Computed values

We ran DFT (r2SCAN) on NaGeF2Br (P21/m) and found that its volume is 19.0 A^3/atom.
We ran r2SCAN+D3(BJ)-ATM on GeBiTe$_{3}$ (P$\bar{3}$1m) and found that its volume is 34.4 A^3/atom.
When Tl5BiSe4 (C2/m) is calculated with DFT (PBEsol), the arithmetic mean of the Voigt and Reuss shear moduli is 10.80 GPa, the Young's modulus (Voigt–Reuss–Hill average) is 27.97 GPa, the polycrystalline Poisson's ratio ν (Hill average) is 0.295, the polycrystalline longitudinal sound velocity is 2.086 km s⁻¹, the shear sound speed (polycrystalline) is 1.125 km s⁻¹ and the Debye temperature from elastic constants is 120.2 K.
When BaBePH (P3m1) is calculated with hybrid DFT (HSE06), the volume is 17.1 A^3/atom.